First-principles data

formula & space group & method & result & observed \\
\hline
monoclinic Na3Cu(NO3)(P2O7)·3H2O & P2_1/m & r2SCAN & pressure coefficient of the band gap dE_g/dP 4.8 meV/GPa; computed band-gap deformation potential dE_g/d ln V -0.16 eV; computed volume deformation potential of the minimum direct band gap -0.17 eV; bulk modulus (K) 32.4 GPa & - \\
AgC3O2N4H3 & P-1 & r2SCAN+rVV10 & pressure coefficient of the band gap dE_g/dP -68.2 meV/GPa; computed band-gap deformation potential dE_g/d ln V 1.37 eV; computed volume deformation potential of the minimum direct band gap 1.24 eV; bulk modulus (K) 20.1 GPa & - \\
monoclinic C8H13N2O5P & Pc & r2SCAN+rVV10 & pressure coefficient of the band gap dE_g/dP -113 meV/GPa; computed band-gap deformation potential dE_g/d ln V 1.81 eV; computed volume deformation potential of the minimum direct band gap 0.92 eV; bulk modulus (K) 16.0 GPa & - \\
monoclinic FeO(SO4) & C2/c & r2SCAN+U & pressure coefficient of the band gap dE_g/dP 20.7 meV/GPa; computed band-gap deformation potential dE_g/d ln V -1.23 eV; computed volume deformation potential of the minimum direct band gap -0.97 eV; volume scaling exponent of the magnetic moment 0.36; bulk modulus (K) 59.2 GPa & - \\
cubic LiScPdSn & F-43m & r2SCAN & pressure coefficient of the band gap dE_g/dP 16.7 meV/GPa; computed band-gap deformation potential dE_g/d ln V -1.66 eV; computed volume deformation potential of the minimum direct band gap -1.64 eV; bulk modulus (K) 99.5 GPa & - \\
triclinic C28H32N2Si2 & P-1 & r2SCAN+rVV10 & pressure coefficient of the band gap dE_g/dP -120 meV/GPa; computed band-gap deformation potential dE_g/d ln V 1.14 eV; computed volume deformation potential of the minimum direct band gap 0.92 eV; bulk modulus (K) 9.5 GPa & - \\
cubic ordered In0.25Al0.75P & P-43m & r2SCAN & pressure coefficient of the band gap dE_g/dP -13.9 meV/GPa; computed band-gap deformation potential dE_g/d ln V 1.18 eV; computed volume deformation potential of the minimum direct band gap 1.18 eV; bulk modulus (K) 84.6 GPa & - \\
cubic Sr3BiN & Pm-3m & r2SCAN+rVV10 & pressure coefficient of the band gap dE_g/dP -35.0 meV/GPa; computed band-gap deformation potential dE_g/d ln V 1.73 eV; computed volume deformation potential of the minimum direct band gap 1.73 eV; bulk modulus (K) 49.4 GPa & - \\
triclinic C34H32N4O8Zn2 & P-1 & r2SCAN+rVV10 & pressure coefficient of the band gap dE_g/dP -46.8 meV/GPa; computed band-gap deformation potential dE_g/d ln V 0.66 eV; computed volume deformation potential of the minimum direct band gap 1.28 eV; bulk modulus (K) 14.1 GPa & - \\
rhombohedral RbTl(SO4)2 & R32 & r2SCAN & pressure coefficient of the band gap dE_g/dP 30.9 meV/GPa; computed band-gap deformation potential dE_g/d ln V -0.73 eV; computed volume deformation potential of the minimum direct band gap -0.76 eV; bulk modulus (K) 23.7 GPa & - \\
CaSi2O5 & P-1 & r2SCAN & pressure coefficient of the band gap dE_g/dP 64.2 meV/GPa; computed band-gap deformation potential dE_g/d ln V -7.59 eV; computed volume deformation potential of the minimum direct band gap -7.80 eV; bulk modulus (K) 118 GPa & CaSi2O5 (titanite A2/a, C2/c): bulk modulus 178.2 GPa (isothermal, A2/a phase stable above about 0.2 GPa, K' fixed at 4, high-pressure X-ray diffraction) \\
orthorhombic La2Si4CN6 & Pnma & r2SCAN & pressure coefficient of the band gap dE_g/dP -0.3 meV/GPa; computed band-gap deformation potential dE_g/d ln V 0.05 eV; computed volume deformation potential of the minimum direct band gap 0.05 eV; bulk modulus (K) 163 GPa & - \\
trigonal PtS2O6F2 & P-3 & r2SCAN+rVV10 & pressure coefficient of the band gap dE_g/dP -19.1 meV/GPa; computed band-gap deformation potential dE_g/d ln V 0.45 eV; computed volume deformation potential of the minimum direct band gap -0.54 eV; volume scaling exponent of the magnetic moment 0.00; bulk modulus (K) 23.4 GPa & - \\
monoclinic Mn2SnF8 & C2/m & r2SCAN+U & pressure coefficient of the band gap dE_g/dP 6.2 meV/GPa; computed band-gap deformation potential dE_g/d ln V -0.32 eV; computed volume deformation potential of the minimum direct band gap -0.36 eV; volume scaling exponent of the magnetic moment 0.01; bulk modulus (K) 50.7 GPa & - \\
cubic potassium hexachlorostannate & Fm-3m & r2SCAN+rVV10 & pressure coefficient of the band gap dE_g/dP -77.3 meV/GPa; computed band-gap deformation potential dE_g/d ln V 1.53 eV; computed volume deformation potential of the minimum direct band gap 1.53 eV; bulk modulus (K) 19.8 GPa & bulk modulus 14.3 GPa \\
orthorhombic Rb5OIBr2 & Immm & r2SCAN+rVV10 & pressure coefficient of the band gap dE_g/dP 19.1 meV/GPa; computed band-gap deformation potential dE_g/d ln V -0.29 eV; computed volume deformation potential of the minimum direct band gap -0.29 eV; bulk modulus (K) 15.1 GPa & - \\